hexagonal CoBC (P-6m2), pressurized to 1.5 GPa by WC -> mean density of states in a window of roughly ±0.2 eV centred on E$_{F}$ 1.026 states/eV per atom, average v$_{F}$ 1.927 10⁵ m/s, spin polarization ratio near the Fermi energy -86.00 %, maximum site-projected spin moment 1.540 μB
tetragonal MnFeNi$_{6}$ (P4/mmm), -2% biaxial strain parallel to (001) by MEAM (force field) -> atomic volume 11.1 A^3/atom
orthorhombic Nb$_{2}$Mo$_{5}$ (Fmmm), [100] axis strained uniaxially by -1% by DFT-PBEsol -> mean density of states in a window of roughly ±0.2 eV centred on E$_{F}$ 0.531 states/eV per atom, E$_{strain}$ 1.926 meV/atom, stress along the uniaxial loading direction (positive for tension) -3.680 GPa
MnFe3 (Cmmm) by DFT-PBE -> total magnetic moment per atom 1.84 μB per atom